Computed values

Formula; Space group; Theory; Result
tetragonal Th2CN(001) surface; P4/mmm; r2SCAN; surface energy per unit area 0.98 J/m^2
V4SiN3; Cmcm; r2SCAN; magnetization M 0.00 μ_B/atom
tetragonal Sc2MoGe2; P4/mbm; r2SCAN; "largest atom-resolved magnetic moment 0.92 μB; net magnetization 0.00 T; absolute spin polarisation at the Fermi level 0.00 %; magnetic energy difference ΔE = E_other − EFM (lowest-energy other order) -27 meV per magnetic atom"
tetragonal BaAu4Al4(001) surface; I4/m; r2SCAN; surface energy per unit area 0.93 J/m^2